Computed values

BiAlO3 (Pcca)
functional: r2SCAN
NN Al–O separation: 1.78 Å
NN Bi–O separation: 2.16 Å

Li4TaO4 (I4/m)
functional: r2SCAN
NN Li–O separation: 1.92 Å
NN Ta–O separation: 1.94 Å

AlB2-type magnesium diboride
functional: r2SCAN
distance between nearest boron atoms: 1.77 Å
NN Mg–B separation: 2.49 Å

Cs2Cu3HfF12 (R-3m)
functional: r2SCAN
NN Cu–F separation: 1.89 Å
NN Hf–F separation: 2.00 Å
NN Cs–F separation: 3.13 Å

Pt2Sn3 (P6_3/mmc)
functional: r2SCAN
NN Pt–Sn separation: 2.69 Å

Bi4Cu3V2O14 (P-1)
functional: r2SCAN
NN V–O separation: 1.69 Å
NN Cu–O separation: 1.91 Å
NN Bi–O separation: 2.24 Å

BaAg2GeSeS3 (P1)
functional: r2SCAN+rVV10
NN Ge–S separation: 2.22 Å
NN Ge–Se separation: 2.36 Å
NN Ag–S separation: 2.47 Å
NN Ba–S separation: 3.28 Å

CdZnSeS (R3m)
functional: r2SCAN
NN Zn–S separation: 2.43 Å
NN Zn–Se separation: 2.44 Å
NN Cd–S separation: 2.53 Å

CsAgBr2 (Cmcm)
functional: r2SCAN+rVV10
NN Ag–Br separation: 2.64 Å
NN Cs–Br separation: 3.59 Å

scheelite-type sodium technetate(VII)
functional: r2SCAN
NN Tc–O separation: 1.72 Å
NN Na–O separation: 2.51 Å

AgPSe (Pnma)
functional: r2SCAN
NN P–Se separation: 2.24 Å
NN Ag–P separation: 2.40 Å

Co3GaAl3 (R-3m)
functional: r2SCAN
NN Co–Al separation: 2.44 Å
NN Co–Ga separation: 2.44 Å

monazite praseodymium(III) phosphate
functional: r2SCAN
NN P–O separation: 1.53 Å
NN Pr–O separation: 2.46 Å

TiVO4 (Pmn2_1)
functional: r2SCAN+U
NN V–O separation: 1.73 Å
NN Ti–O separation: 1.90 Å

KBePO4 (Pna21)
functional: r2SCAN
NN P–O separation: 1.52 Å
NN Be–O separation: 1.61 Å
NN K–O separation: 2.73 Å

Ba4Mg(CN2)4F2 (P2_1/c)
functional: r2SCAN
NN C–N separation: 1.23 Å
NN Mg–N separation: 2.18 Å
NN Ba–F separation: 2.57 Å